monoclinic HfO2 (P21/c), vacancy of Hf next to a vacancy of O, charge -1, spin 1/2, on the O site with 3 Hf at a mean 2.08 Å, about C1 symmetry, nucleus: Hf with 7 O at 2.01 to 2.26 Å, 2.12 Å from the atom with the most spin / PBEsol on HSE06 geometries (remark: this charge is never the stable one) / net spin on the atom (in its Voronoi cell): -0.009 electrons
gas-phase reaction SiCl(CH3)3 + Si(OH)3(Si(OH)3) → Si(CH3)3(Si(OH)3) + SiCl(OH)3, second reactant: a molecular model of an oxygen vacancy, which is an Si-Si bond; surface modeled: silica / PBE0-D3(BJ)//ωB97X-D3(BJ) (remark: not checked against measurements; another of the model's groups binds in the highest saddle, which may lie too low) / activation enthalpy at 298 K (from separated reactants, singlet path): 195.0 kJ/mol
low-density non-crystalline InGaZnO4 (mass density 5.53 g/cm³), O atom (bonded to 2 Ga and 1 Zn; 1.77 Å from the defect) at interstitial H (charge -1; as a hydroxyl; nearest metals Ga at 2.4 Å, In at 2.6 Å, In at 2.8 Å, Ga at 2.8 Å and In at 2.8 Å) / r2SCAN meta-GGA (remark: not checked against measurements; a learned potential made the glass; the structure isn't a minimum in HSE06; metals trap two of the electrons, and in HSE06 such forms are almost never as stable as charge +1; includes a lasting rearrangement of the glass; without the cell's charged background, about 0.2 eV higher per unit of positive charge; with the core hole its sign may differ) / initial-state O 1s binding-energy shift (relative to its element's mean in the defect-free film): 0.23 eV / initial-state O 1s binding-energy shift (relative to the same atom without the defect): 0.14 eV
dried a-SiO2 with strained, exposed Si sites and 1.4 free OH/nm², PCl3 adsorbed, surface cell area 1.45 nm² / transition-state theory on rev-vdW-DF2//r2SCAN+rVV10 (remark: not checked against measurements; one patch of a glass that a learned potential made; the slab has a lower form) / Arrhenius activation energy of molecular desorption (250 °C): 0.42 eV / log10 of the rate constant of molecular desorption in s⁻¹ (150 °C): 11.0 / log10 of the rate constant of molecular desorption in s⁻¹ (250 °C): 12.0 / log10 of the rate constant of molecular desorption in s⁻¹ (350 °C): 12.7 / log10 of the rate constant of molecular desorption in s⁻¹ (450 °C): 13.1
Si(100)-(2×1) surface made up of H–Si–Si–OH dimers with all OH groups on one side of the row, band of the antisymmetric C-H stretch of CH3 bonded to C (6 modes per cell) at the reacting site after the step O-H* + Hf(NEtMe)4 → O-Hf(NEtMe)3* + HNEtMe, 1.2 nm² surface cell / r2SCAN+rVV10 (remark: not checked against measurements; this method's intensities are noisy on Si and Ge, and weak ones by twofold or more; the product may have lower forms) / infrared intensity (per cell, field normal to the surface): 75 km/mol
a Si dangling bond (backed by three C) with P in place of the Si near the interface of SiO2 on the polar faces of 4H-SiC (model 3), 0.7 Å into the 4H-SiC from interface 1, the Si face, (0001), of 4H-SiC against SiO2 / r2SCAN meta-GGA (remark: one site in one model; the same calculation in HSE06 missed its lab check) / transition level above valence band of 4H-SiC (+1/0): 0.35 eV
amorphous In-Ga-Zn oxide (In:Ga:Zn = 1:1:4), O atom (bonded to 1 Ga and 2 Zn; 1.71 Å from the defect) at interstitial H (charge +1; as a hydroxyl; nearest metals Zn at 2.3 Å, Ga at 2.5 Å, Zn at 2.5 Å, In at 2.6 Å and Zn at 2.9 Å) / r2SCAN meta-GGA (remark: such values missed their lab check; a learned potential made the glass; includes a lasting rearrangement of the glass) / quadrupole coupling C_Q of ¹⁷O: 4.17 MHz / field-gradient asymmetry η: 0.79
gaseous SiBr2, name: dibromosilylene / binary-encounter-Bethe (BEB) theory on Hartree-Fock orbitals with an ωB97M-V threshold (remark: not checked against measurements) / electron-impact ionization rate coefficient (Maxwellian electrons, kT = 2 eV): 3.9e-16 m³/s / electron-impact ionization rate coefficient (Maxwellian electrons, kT = 3 eV): 3.2e-15 m³/s / electron-impact ionization rate coefficient (Maxwellian electrons, kT = 5 eV): 1.9e-14 m³/s / electron-impact ionization rate coefficient (Maxwellian electrons, kT = 10 eV): 9.2e-14 m³/s
Ru2 cluster on freestanding monolayer MoS2 with one in 16 top S atoms missing, most stable horizontal arrangement / r2SCAN+rVV10 / shortest Ru-Ru distance within the cluster: 2.23 Å / shortest distance to a surface S atom: 2.31 Å / net Bader charge on the cluster: 0.34 e / net Hirshfeld spin moment on the cluster: 1.8 μB / adhesion energy against the free cluster frozen in this shape (positive if bound): 5.76 eV
(100) surface of Si0.5Ge0.5 in the 2×1 reconstruction with one H at each end of every dimer, etch step (*Ge)(*GeH)(*Si)SiH + F2(g) → (*GeH)(*Si)SiHF + *GeF (F2 breaking the Si-Ge back bond), silicon atom with starting bonds of 1.49 Å to hydrogen, 2.36 Å to silicon and 2.40 and 2.45 Å to germanium, losing the 2.40 Å bond, 1.22 nm² simulation cell / RPBE//r2SCAN+rVV10 (remark: not checked against measurements; one random arrangement of the alloy) / reaction energy (from the separated reactants to the product): -5.44 eV
the reaction CH3NCC(CH2)O* → CH3NC* + CH2CO* on Ni-terminated δ-Ni2Si(100) (axes b < a < c) / optB88-vdW//rev-vdW-DF2 (remark: not checked against measurements) / reaction energy (each species adsorbed separately): 0.16 eV
β-ZrF4(100) + 1 ZrF4 unit, reaction Zr* + 4 F* + 3 C2H6(g) → ZrF(C2H5)3(g) + 3 HF(g) at the added Zr atom (originally bonded to 6 F), 1.54 nm² supercell / ωB97M-V//r2SCAN+rVV10 (remark: r2SCAN+rVV10 missed its lab check on which materials etch) / overall reaction energy per atom removed: 9.56 eV
ruthenium monoaluminide (Pm-3m, cubic), self-supporting film (orientation (111), thickness 1.12 nm), 13 atomic planes, Al termination on each side, ordered N adsorption on the top surface at 6.5 atoms nm⁻² / r2SCAN meta-GGA (remark: not checked against measurements; the adsorbed layer is unstable against desorbing as molecules) / adsorption energy per N atom (against ½ N2, negative if bound, without zero-point energy): 0.06 eV
t-Pb0.667Sr0.333TiO3, 180° domain wall, (100) wall plane, 1 random config., N_sites = 180 / PBEsol on r2SCAN+rVV10 geometries (remark: not checked against measurements; its three steps pass no Sr) / mean barrier for the wall to move one step, held flat: 26 mJ/m²
the reaction Ni(CH2CHCH2)(CH2CCH2)* → Ni(CH2CHCH2)* + CH2CCH2* on NiSi2(111) / non-spin-polarized r2SCAN+rVV10//rev-vdW-DF2 (remark: the same calculation in rev-vdW-DF2 missed its lab check; these minima needn't be the lowest) / forward barrier from the local minimum just before the transition state: 0.028 eV / reverse barrier from the local minimum just after the transition state: 1.098 eV
aqueous conversion of [MoO2(C3H2O4)(OH)(H2O)]⁻ (distorted octahedral, singlet, ligand bound by 2 carboxyl O) to [MoO2(C3H2O4)(OH)]⁻ (trigonal bipyramidal, singlet, ligand bound by 2 carboxyl O), balanced by liquid water; ligand, in any protonation state: malonate / r2SCAN-D4/SMD//B3LYP-D4 with no outer waters (remark: not checked against measurements) / standard Gibbs energy change at 25 °C: 3.6 kJ/mol